[DFT-HSE06] tetragonal NaTlO2 (No. 141), (101)-oriented surface, 8.5 Å film: electron affinity = 3.32 eV
[DFT-r2SCAN] Cu2InAlTe4 (I-4), (100) surface, 9.1 Å film: electron affinity = 3.83 eV
[DFT-r2SCAN] trigonal MgCdZnSe3 (No. 156), (11-20)-oriented surface, 4.2 Å film: electron affinity = 3.34 eV
[DFT-r2SCAN] Mg2TaN3, film with its surfaces parallel to the (100) planes, about 10 Å thick ({11-20} on the underlying hexagonal axes), with Ca for the outermost Mg: electron affinity = 0.86 eV
[DFT-HSE06] monoclinic CeCoC2 (No. 9), (010)-oriented surface, 5.2 Å film: electron affinity = 2.72 eV
[DFT-PBEsol] Cd2HgTe3 (Cc), (010) surface, 13.8 Å film: electron affinity = 4.27 eV
[DFT-HSE06] Rb2TlBr3 (Immm), (010) surface, 10.1 Å film: electron affinity = 1.42 eV
[r2SCAN+D3(BJ)-ATM] LaTlI, sheet: electron affinity = 3.49 eV
[DFT-PBEsol] orthorhombic BaHfSe3 (No. 63), (010)-oriented surface, 10.7 Å film: electron affinity = 4.21 eV
[DFT-r2SCAN] orthorhombic Na5InO4 (No. 59), (010)-oriented surface, 11.4 Å film: electron affinity = 1.92 eV
[DFT-HSE06] tetragonal RbScO2 (No. 122), (110)-oriented surface, 10.5 Å film: electron affinity = 1.22 eV
[mTASK] monoclinic Li2Ba2ZrS5 (No. 12), (010)-oriented surface, 6.0 Å film: electron affinity = 3.03 eV
[DFT-r2SCAN] CdZn2S2Se (R3m), (11-20) surface, 9.8 Å film: electron affinity = 3.76 eV
[DFT-r2SCAN] rhombohedral La2ZnCrO6 (No. 148), (11-20)-oriented surface, 8.3 Å film: electron affinity = 4.71 eV
[SG4] HgTeCl, two-dimensional (2D) nanosheet: electron affinity = 3.90 eV
[DFT-HSE06] hexagonal ScGaO3 (No. 194), (10-10)-oriented surface, 11.4 Å film: electron affinity = 3.22 eV